{"compound": "rhombohedral In2Al5Sb6As", "space_group": "R3m, #160", "method": "PET-MAD-S 1.6+D3(BJ) (machine-learned potential)", "remark": "without LO-TO splitting", "ω_max(Γ) [cm-1]": 334}
{"compound": "monoclinic Ti6C5O", "space_group": "C2/m, #12", "method": "SevenNet-0 (machine-learned potential)", "remark": "without LO-TO splitting", "ω_max(Γ) [cm-1]": 695}
{"compound": "VPtPdCu", "space_group": "F-43m", "method": "DFT-PBEsol", "remark": "without LO-TO splitting", "ω_max(Γ) [cm-1]": 207}
{"compound": "triclinic AlPS2Se2", "space_group": "P1, #1", "method": "MACE-MPA-0 (machine-learned potential)", "remark": "without LO-TO splitting", "ω_max(Γ) [cm-1]": 460}
{"compound": "trigonal Na2Nb2Se3S", "space_group": "P3m1, #156", "method": "MACE-MPA-0 (machine-learned potential)", "remark": "without LO-TO splitting", "ω_max(Γ) [cm-1]": 332}
{"compound": "monoclinic ZnInGaSe2Te2", "space_group": "C2, #5", "method": "DFT-r2SCAN", "remark": "without LO-TO splitting", "ω_max(Γ) [cm-1]": 239}
{"compound": "tetragonal HfCrPt6", "space_group": "P4/mmm, #123", "method": "MACE-MPA-0 (machine-learned potential)", "remark": "without LO-TO splitting", "ω_max(Γ) [cm-1]": 200}
{"compound": "trigonal Ni2Pd4Au3In3", "space_group": "P3m1, #156", "method": "PET-OMat-S (machine-learned potential)", "remark": "without LO-TO splitting", "ω_max(Γ) [cm-1]": 191}
{"compound": "C15Bi2O15W3", "space_group": "P-1", "system": "at 1.5 GPa", "method": "r²SCAN+rVV10", "remark": "without LO-TO splitting", "ω_max(Γ) [cm-1]": 2134}
{"compound": "rhombohedral Mg4Pt2Ag", "space_group": "R-3m, #166", "method": "PET-OMat-S (machine-learned potential)", "remark": "without LO-TO splitting", "ω_max(Γ) [cm-1]": 289}
{"compound": "cubic LiLuNiPb", "space_group": "F-43m, #216", "method": "DFT-PBEsol", "remark": "without LO-TO splitting", "ω_max(Γ) [cm-1]": 365}
{"compound": "γ-TiAl", "space_group": "P4/mmm", "method": "DFT-PBEsol", "remark": "without LO-TO splitting", "ω_max(Γ) [cm-1]": 311}